First-principles data

We ran r2SCAN meta-GGA on La$_2$Cu$_4$AgGe$_3$ (space group P$\bar{4}$m2) (remark: metallic, and in good metals electrons carry most of the heat) and found that its bulk over shear modulus is 2.35, its longitudinal sound speed is 4.49 km/s, its transverse sound speed is 2.34 km/s, its mean sound speed is 2.62 km/s, its Debye temperature is 295 K and its minimum lattice thermal conductivity is 0.73 W/(m K).
We ran r2SCAN meta-GGA on YMgCu (space group Pnma) and found that its volume is 21.1 Å³ per atom.
We ran r²SCAN+U on CsCdMoF$_6$ (space group Imma) and found that its mean Bader basin volume (Cs) is 42.1 Å³, its mean Bader basin volume (Cd) is 14.4 Å³, its mean Bader basin volume (Mo) is 13.0 Å³ and its mean Bader basin volume (F) is 16.5 Å³.
When La$_7$In$_3$ (space group Immm) is calculated with r2SCAN meta-GGA, the elastic constant (C44) is 17.6 GPa, the elastic constant (C55) is 15.8 GPa and the elastic constant (C66) is 21.3 GPa.